DFT results

[DFT-LDA] NbMo2O8 (space group C2/m) (remark: doubtful: it includes the strain energy of another functional's geometry): formation enthalpy = -2.5 eV per atom